optB88-vdW//r2SCAN+rVV10 predicts that the reaction [C4H10N]* + MoO2Cl2 → Cl* + [C4H10N]MoO2Cl* at a full inhibitor layer of butylamine (bound by BuNH2 → C4H10N* + ½ H2; 5.9 per nm²), less one molecule per cell, on bare (110) face of molybdenum (1.54 nm² cell) (remark: not checked against measurements; the top may be a constrained point on the way into the layer) has a transition-state energy (relative to the separated reactants) of 0.00 eV.
r2SCAN+rVV10 gives polar orthorhombic ZrO$_{2}$ (space group 29) with cation-site Sr at 3.12% and compensating O vacancies on 1.56% of the O sublattice ((001) film at +1% biaxial strain, one quasi-random Zr31SrO63 cell, single domain, axis 1 the long one and 3 along the polarization as counted from fluorite) (remark: not checked against measurements) a piezoelectric constant e33 of -1.88 C/m², a piezoelectric constant e31 of -2.08 C/m², a piezoelectric constant e32 of -2.06 C/m², a piezoelectric constant e15 of -0.38 C/m² and a piezoelectric constant e24 of 0.58 C/m².